With DFT (r2SCAN), we obtain for Li6MoO6 in R-3 a pressure derivative of the average refractive index (dn/dP) of 6.18 10⁻³ per GPa, a maximum stress-optic constant C of 4.28 per TPa, a max. AOFM for longitudinal acoustic waves of 2.05 10⁻¹⁵ s³/kg and a largest Brillouin scattering figure of merit n⁷p²/ρv of 152.4 10⁻⁹ m² s/kg.
With r²SCAN+rVV10, we obtain for KNaCu6S4 in P-3m1 a pressure derivative of the average refractive index (dn/dP) of 66.49 10⁻³ per GPa, a maximum stress-optic constant C of 52.99 per TPa, a max. AOFM for longitudinal acoustic waves of 189.19 10⁻¹⁵ s³/kg and a largest Brillouin scattering figure of merit n⁷p²/ρv of 3205 10⁻⁹ m² s/kg.
With r²SCAN+rVV10, we obtain for sphene (CaTiSiO5) in C2/c a pressure derivative of the average refractive index (dn/dP) of 0.71 10⁻³ per GPa, a maximum stress-optic constant C of 8.16 per TPa, a max. AOFM for longitudinal acoustic waves of 0.35 10⁻¹⁵ s³/kg and a largest Brillouin scattering figure of merit n⁷p²/ρv of 71.0 10⁻⁹ m² s/kg.
With r²SCAN+rVV10, we obtain for NH4In4IBr4 in P-4 a pressure derivative of the average refractive index (dn/dP) of 96.18 10⁻³ per GPa, a maximum stress-optic constant C of 118.28 per TPa, a max. AOFM for longitudinal acoustic waves of 593.86 10⁻¹⁵ s³/kg and a largest Brillouin scattering figure of merit n⁷p²/ρv of 3165 10⁻⁹ m² s/kg.
With r²SCAN+rVV10, we obtain for Cs4Te2Se3S in P1 a pressure derivative of the average refractive index (dn/dP) of 141.89 10⁻³ per GPa, a maximum stress-optic constant C of 168.4 per TPa, a max. AOFM for longitudinal acoustic waves of 1357.28 10⁻¹⁵ s³/kg and a largest Brillouin scattering figure of merit n⁷p²/ρv of 11201.6 10⁻⁹ m² s/kg.
With r²SCAN+rVV10, we obtain for chalcopyrite MgGeP2 a pressure derivative of the average refractive index (dn/dP) of -7.01 10⁻³ per GPa, a maximum stress-optic constant C of 32.7 per TPa, a max. AOFM for longitudinal acoustic waves of 15.33 10⁻¹⁵ s³/kg and a largest Brillouin scattering figure of merit n⁷p²/ρv of 70.2 10⁻⁹ m² s/kg.
Calculations on Cs2Te3 in Cmc21 with DFT (r2SCAN) yield a pressure derivative of the average refractive index (dn/dP) of 288.29 10⁻³ per GPa, a maximum stress-optic constant C of 308.81 per TPa, a max. AOFM for longitudinal acoustic waves of 2908.91 10⁻¹⁵ s³/kg and a largest Brillouin scattering figure of merit n⁷p²/ρv of 22431.9 10⁻⁹ m² s/kg.
Calculations on Li2Mg12ScAlO16 in R-3m with r²SCAN+rVV10 yield a pressure derivative of the average refractive index (dn/dP) of -0.93 10⁻³ per GPa, a maximum stress-optic constant C of 2.42 per TPa, a max. AOFM for longitudinal acoustic waves of 0.26 10⁻¹⁵ s³/kg and a largest Brillouin scattering figure of merit n⁷p²/ρv of 0 10⁻⁹ m² s/kg.
With r²SCAN+rVV10, we obtain for KLaTe2 in R-3m a pressure derivative of the average refractive index (dn/dP) of 29.41 10⁻³ per GPa, a maximum stress-optic constant C of 16.08 per TPa, a max. AOFM for longitudinal acoustic waves of 31.75 10⁻¹⁵ s³/kg and a largest Brillouin scattering figure of merit n⁷p²/ρv of 642 10⁻⁹ m² s/kg.
With r²SCAN+rVV10, we obtain for delafossite YCuO2 in R-3m a pressure derivative of the average refractive index (dn/dP) of 3.68 10⁻³ per GPa, a maximum stress-optic constant C of 18.79 per TPa, a max. AOFM for longitudinal acoustic waves of 3.33 10⁻¹⁵ s³/kg and a largest Brillouin scattering figure of merit n⁷p²/ρv of 269 10⁻⁹ m² s/kg.
With r²SCAN+rVV10, we obtain for Cs4TeI2 in Cmmm a pressure derivative of the average refractive index (dn/dP) of 135.35 10⁻³ per GPa, a maximum stress-optic constant C of 44.99 per TPa and a largest Brillouin scattering figure of merit n⁷p²/ρv of 746 10⁻⁹ m² s/kg.
Calculations on CsInO2 in Pbca with r²SCAN+rVV10 yield a pressure derivative of the average refractive index (dn/dP) of 5.66 10⁻³ per GPa, a maximum stress-optic constant C of 22.4 per TPa, a max. AOFM for longitudinal acoustic waves of 3.22 10⁻¹⁵ s³/kg and a largest Brillouin scattering figure of merit n⁷p²/ρv of 67.1 10⁻⁹ m² s/kg.